Computed values

orthorhombic Os2Si3 (Pbcn)
functional: r2SCAN
shear modulus of elasticity: 137 GPa
E: 345 GPa

K2AsTe3 (P21/c)
functional: r²SCAN+rVV10
shear modulus of elasticity: 7 GPa
E: 17 GPa

monoclinic InGa2Te3 (C2/m)
functional: LDA
shear modulus of elasticity: 15 GPa
E: 38 GPa

orthorhombic La2W2N5H (Amm2)
functional: r2SCAN
shear modulus of elasticity: 113 GPa
E: 287 GPa

cubic CuMn2O4 (P4332)
functional: r²SCAN+U
shear modulus of elasticity: 61 GPa
E: 162 GPa

orthorhombic LaGaOS2 (Pbcm)
functional: r2SCAN
shear modulus of elasticity: 40 GPa
E: 103 GPa

hexagonal NaLi2Pb3 (P6/mmm)
functional: r2SCAN
shear modulus of elasticity: 15 GPa
E: 38 GPa

trigonal Mo2TeSe3 (P3m1)
functional: r²SCAN+rVV10
shear modulus of elasticity: 34 GPa
E: 82 GPa